OsAl (space group Pm-3m), B migration by the interstitial mechanism, under 1 bar each of B2H6 and H2, as if the solution stayed dilute and no compound formed | PBEsol + harmonic transition-state theory on rescaled r2SCAN geometries and vibrations (remark: not checked against measurements; beyond the dilute limit, so only a formal value) | log10 of the permeability in atoms/(m s) (400 °C) 8.3 | log10 of the permeability in atoms/(m s) (800 °C) 15.9
titanium disilicide (space group Fddd), interstitial Br (Br(i)) diffusion, at rest Br takes a site of Si and pushes that atom out, with a the shortest axis and c the longest, in the fastest direction, along [001], under 1 bar of Br2, as if the solution stayed dilute and no compound formed | RPBE + harmonic transition-state theory on rescaled r2SCAN geometries and vibrations (remark: not checked against measurements; the small cell strains the saddle, raising its energy) | log10 of the permeability in atoms/(m s) (100 °C) -69.5 | log10 of the permeability in atoms/(m s) (400 °C) -30.8 | log10 of the permeability in atoms/(m s) (800 °C) -12.8